MgCd2Zn4Te7 in R3m, No. 160 (at a pressure of 1 GPa) was studied in HSE06, where its volume equals 31 Å³/atom.